formula & symmetry & functional & net magnetic moment μ [μ_B/atom] \\
\hline
B6Se & R-3m & r2SCAN+rVV10 & 0.0 \\